Simulation summary

Compound; Space group; Theory; Result
LaErO3; No. 62; r2SCAN; "elastic constant (C11) 268 GPa; elastic constant (C12) 104 GPa; elastic constant (C13) 117 GPa; elastic constant (C22) 214 GPa; elastic constant (C23) 106 GPa; elastic constant (C33) 256 GPa"
Rb2Hg2PdCl8; No. 12; r²SCAN+rVV10; elastic constant (C46) 0.4 GPa